monoclinic PdRb6Ge4Cl24 (C2/m, no. 12) by the Bethe-Salpeter equation (on r2SCAN's bands) => BSE binding energy of the lowest singlet exciton 2.399 eV, ΔE_ST 550.8 meV, splitting between the lowest singlet and the first non-dark singlet 1976 meV
magnesite (MgCO3) (R-3c) by r²SCAN => rigidity modulus 72 GPa, Young's modulus E 179 GPa; vs measured: shear modulus = 68 GPa (magnesite), Young's modulus = 169.7 GPa (magnesite)
rhombohedral NbSc2RbO6 (R-3, no. 148) by PBE0 => static relative permittivity 15.8
tetragonal AlCoZnO4 (P4_122, no. 91) by r2SCAN+U => atomic volume 9.4 Å^3/atom
triclinic W2VSe2S2 (P-1, no. 2) by HSE => calculated band gap E_g 1.05 eV
KTcO3 (Pm-3m) by r2SCAN+rVV10 => maximum on-site magnetic moment 0.69 μ_B, saturation magnetization 0.00 T, magnitude of the spin polarisation P at the Fermi energy 0.00 %, lowest energy among non-FM spin configurations, referenced to FM -29 meV per magnetic atom
AlWO4 (C2/m), (100) surface by r2SCAN+U+rVV10 => surface energy per unit area 2.00 J/m^2
pyrochlore V2Lu2O7 by r2SCAN+U => Young's modulus E 263 GPa